Computed values

Task: estimate the LDA result for full-Heusler MnCo2Sb.
Answer: N(E) within ~0.2 eV of E_F 0.999 states/eV per atom, mean magnitude of the group velocity on the Fermi surface 2.336 10⁵ m/s, spin polarization P close to the Fermi level -52.24 % and maximum atom-resolved spin moment 3.280 Bohr magnetons

Task: estimate the r2SCAN result for Zn8Mo in I4/mmm, No. 139.
Answer: N(E) within ~0.2 eV of E_F 0.347 states/eV per atom

Task: estimate the N12 result for Cu2In3 in P-3m1.
Answer: N(E) within ~0.2 eV of E_F 0.399 states/eV per atom

Task: estimate the HSEsol result for Ga4N3P in P3m1.
Answer: N(E) within ~0.2 eV of E_F 0.039 states/eV per atom

Q: What does WC give for AlTa in P213, No. 198 (same cell size and shape as TaSn)?
A: The N(E) within ~0.2 eV of E_F is 0.937 states/eV per atom.

Q: What does rMS-RPBEl give for TiTa2Si2C5 in P3m1, No. 156 (biaxially strained by -4.5% in the (11-20) plane, cell otherwise fixed)?
A: The N(E) within ~0.2 eV of E_F is 0.284 states/eV per atom.

Q: What does SCAN+rVV10 give for Sc3PdN in I4/mcm (on the lattice of Sc3PdO)?
A: The N(E) within ~0.2 eV of E_F is 0.946 states/eV per atom.

Q: What does HISS give for CaNaRb2F6 in Fm-3m, No. 225 (remark: doubtful: a missing or small moment may come from starting with too little spin, or none)?
A: The N(E) within ~0.2 eV of E_F is 1.397 states/eV per atom.

Q: What does vdW-DF3-opt1 give for CuRu4Ti3 in Pmmm, No. 47 (same cell size and shape as Ti3Ru4Al)?
A: The N(E) within ~0.2 eV of E_F is 0.716 states/eV per atom.

Q: What does WC give for Cu2SbTe in P-6m2, No. 187?
A: The N(E) within ~0.2 eV of E_F is 0.450 states/eV per atom.

Task: estimate the r2SCAN result for Ni5Zr in Cmmm, No. 65 (same cell size and shape as TiNi5).
Answer: N(E) within ~0.2 eV of E_F 0.870 states/eV per atom

Task: estimate the mBEEF result for SnPt6Sb in Fm-3m, No. 225.
Answer: N(E) within ~0.2 eV of E_F 0.435 states/eV per atom

Q: What does r2SCAN give for RbKCaO2 in I4mm?
A: The N(E) within ~0.2 eV of E_F is 0.861 states/eV per atom.

Q: What does AM05 give for MoHf2SiC4 in P3m1, No. 156 (+2.25% axial strain along [1-100] at fixed cross-section)?
A: The N(E) within ~0.2 eV of E_F is 0.304 states/eV per atom, the energy difference ΔE with respect to the unstrained lattice is 5.788 meV atom⁻¹ and the σ (uniaxial, tension positive) is 5.857 GPa.

Q: What does PBEsol give for InIrFeHf in F-43m, No. 216 (under biaxial strain of +2.4% in the (110) plane)?
A: The N(E) within ~0.2 eV of E_F is 0.298 states/eV per atom, the mean magnitude of the group velocity on the Fermi surface is 2.357 10⁵ m/s, the energy difference ΔE with respect to the unstrained lattice is 19.40 meV atom⁻¹ and the average in-plane stress (tensile positive) is 7.780 GPa.

Q: What does r2SCAN give for NbW2VSi4 in Pmm2, No. 25?
A: The N(E) within ~0.2 eV of E_F is 0.494 states/eV per atom.

Q: What does PBEsol give for AgAuCa in Imma, No. 74 (same cell size and shape as CaRhAg)?
A: The N(E) within ~0.2 eV of E_F is 0.551 states/eV per atom, the polarization-averaged intraband plasma energy is 4.952 eV and the direction-averaged resistivity scaling figure of merit (ρ_0λ) is 11.88 10⁻¹⁶ Ω m².

Task: estimate the TM result for Al3Ga2Ta in P-4m2, No. 115.
Answer: N(E) within ~0.2 eV of E_F 0.450 states/eV per atom

Task: estimate the HSE06 result for CV2 in P-3m1, No. 164.
Answer: N(E) within ~0.2 eV of E_F 0.330 states/eV per atom and mean magnitude of the group velocity on the Fermi surface 2.839 10⁵ m/s

Q: What does WC give for Nb2CSb in R-3m, No. 166?
A: The N(E) within ~0.2 eV of E_F is 0.708 states/eV per atom and the mean magnitude of the group velocity on the Fermi surface is 4.149 10⁵ m/s.

Q: What does LDA+SOC give for InRh2Si in P4/mmm (on the lattice of MgRh2Si)?
A: The N(E) within ~0.2 eV of E_F is 0.467 states/eV per atom and the mean magnitude of the group velocity on the Fermi surface is 4.284 10⁵ m/s.

Q: What does WC give for HfSi (hafnium monosilicide) in Cmcm, No. 63?
A: The N(E) within ~0.2 eV of E_F is 0.260 states/eV per atom.

Q: What does PBEsol+SOC give for VIrRh in P63/mmc?
A: The N(E) within ~0.2 eV of E_F is 0.885 states/eV per atom.

Q: What does WC give for AuNiTi2 in P4mm, No. 99?
A: The N(E) within ~0.2 eV of E_F is 0.766 states/eV per atom and the mean magnitude of the group velocity on the Fermi surface is 2.855 10⁵ m/s.

Q: What does rVV10 give for ZrHfS3Te in P3m1, No. 156 (under biaxial strain of +1.5% in the (0001) plane)?
A: The N(E) within ~0.2 eV of E_F is 0.235 states/eV per atom, the energy difference ΔE with respect to the unstrained lattice is 3.959 meV atom⁻¹ and the average in-plane stress (tensile positive) is 1.768 GPa.

Q: What does r2SCAN give for Ag2CuCa3 in P4/mmm, No. 123?
A: The N(E) within ~0.2 eV of E_F is 0.763 states/eV per atom, the polarization-averaged intraband plasma energy is 6.231 eV, the in-plane Drude plasma frequency is 6.209 eV, the Drude plasma frequency for light polarized along c is 6.273 eV, the direction-averaged resistivity scaling figure of merit (ρ_0λ) is 9.664 10⁻¹⁶ Ω m² and the bulk resistivity × MFP, basal plane is 9.621 10⁻¹⁶ Ω m².

Q: What does PBEsol give for Sc4N2SbTe in P-6m2, No. 187?
A: The N(E) within ~0.2 eV of E_F is 0.592 states/eV per atom, the isotropic shear modulus μ (Hill approximation) is 67.45 GPa, the modulus of elasticity (Hill average) is 170.2 GPa, the c11 is 197.8 GPa, the c12 is 78.96 GPa and the c13 is 73.64 GPa.

Task: estimate the LDA result for AlCo2Si in Fm-3m, No. 225.
Answer: N(E) within ~0.2 eV of E_F 0.593 states/eV per atom, mean magnitude of the group velocity on the Fermi surface 3.454 10⁵ m/s, spin polarization P close to the Fermi level 2.01 %, isotropic shear modulus μ (Hill approximation) 102.6 GPa, modulus of elasticity (Hill average) 268.6 GPa and c11 320.0 GPa

Q: What does LDA (VWN) give for Ti3S4Te2 in P-3m1, No. 164?
A: The N(E) within ~0.2 eV of E_F is 0.439 states/eV per atom.

Q: What does r2SCAN give for CuSn in R-3m, No. 166?
A: The N(E) within ~0.2 eV of E_F is 0.340 states/eV per atom and the E − E(P63/mmc) is 196.9 meV atom⁻¹.

Q: What does HSE06+D3(BJ) give for SnNbS2Se2 in P-6m2, No. 187 (P = 0.5 GPa)?
A: The N(E) within ~0.2 eV of E_F is 0.433 states/eV per atom.

Q: What does HSE06 give for AlY2Mg in Fm-3m, No. 225?
A: The N(E) within ~0.2 eV of E_F is 0.409 states/eV per atom and the mean magnitude of the group velocity on the Fermi surface is 5.034 10⁵ m/s.